First-principles data

crystal, symmetry, case, functional, remark, result
baddeleyite-type HfO2, -, "In incorporated on the Hf sublattice, net spin 2 μB at charge +1 and 1 μB at charge 0", HSE06 + one-dimensional multiphonon theory, "the same atoms are lower as another defect; the host also self-traps holes; from an extrapolated curve; near or past the s-wave limit, so it only shows fast capture; such values missed their lab check badly, and real capture can be far faster", direct multiphonon capture cross-section at 300 K (hole capture at charge 0) 1.1e-15 cm²; direct multiphonon capture cross-section at 150 K (hole capture at charge 0) 2.6e-16 cm²; direct multiphonon capture cross-section at 450 K (hole capture at charge 0) 2.2e-15 cm²; direct multiphonon capture coefficient at 300 K (hole capture at charge 0) 7.3e-09 cm³/s; activation energy of the capture cross-section near 300 K (hole capture at charge 0) 0.05 eV
diffusion of the pair of substitutional O and a vacancy on N sites in bulk rock-salt TiN, -, -, RPBE, not checked against measurements, migration barrier 3.01 eV
NH2⁻ + SbH2 fragmentation channel in DEA to gaseous SbH2(NH2), -, -, CCSD(T)//ωB97X-D3(BJ), not checked against measurements, thermochemical threshold energy at 0 K 1.82 eV
OTi3, No. 163, -, rev-vdW-DF2, not checked against measurements, harmonic enthalpy of formation at 298 K (from solid Ti and O2 gas at 1 bar) -1.492 eV/atom
diamond cubic Si, -, "interstitial F atom neighboring a vacancy, net spin 1 μB at charge 0 and 2 μB at charge -1", HISS, the spin is unsure; such values missed their lab check, vertical photoionization energy (electron release from charge -1) 0.34 eV; vertical emission energy if radiative (hole capture at charge -1) 1.09 eV; vertical photoionization energy (hole release from charge 0) 1.38 eV
gaseous (CH2SiH2)2, -, "name: 1,3-disilacyclobutane", binary-encounter-Bethe (BEB) theory on Hartree-Fock orbitals with an ωB97M-V threshold, not checked against measurements, total electron-impact ionization cross section at 70 eV 13.0 Å²; total electron-impact ionization cross section at 100 eV 12.2 Å²; total electron-impact ionization cross section at 200 eV 9.28 Å²; total electron-impact ionization cross section at 500 eV 5.24 Å²; total electron-impact ionization cross section at 1000 eV 3.13 Å²
"Pca2₁ Hf0.5Zr0.5O2 with 12.5% Y on cation sites, compensated by vacancies on 3.12% of O sites", -, "stress-free, one quasi-random Hf14Zr14Y4O62 cell", r2SCAN+rVV10, -, mean static permittivity (at fixed strain) 24.2; static permittivity along the long axis a (at fixed strain) 20.4; static permittivity along b (at fixed strain) 24.1; static permittivity along the polar axis c (at fixed strain) 28.2
Mo, No. 229, "step edge parallel to [010] between (100) terraces, unreconstructed, one layer high, from the vicinal (701) surface with terraces 10.9 Å wide, mean over the Mo atoms with 9 neighbours within 3.25 Å", GGA-PBEsol, -, outward displacement from the bulk site (normal to the vicinal surface) -0.17 Å; mean change in its bond lengths from the bulk -2.2 %; centre of its occupied d states (relative to the Fermi level) -1.95 eV